First-principles data

Within r2SCAN, LiLa2FeO6 (space group R-3) is found to have a volume of 11.2 Å³/atom.

Within r2SCAN, TiCuGe (space group Pnma) is found to have a net magnetic moment of 0.00 μB/atom.

Within r2SCAN, UCo2Sn (space group Fm-3m) is found to have a bulk modulus of 134 GPa.

Within r2SCAN, CsNi3Sn5 (space group P4mm) is found to have a density of 6.30 g/cm³, an energy above competing phases of 268 meV/atom, a cohesive energy of 3.41 eV/atom and a states at Fermi level of 0.33 per eV per atom.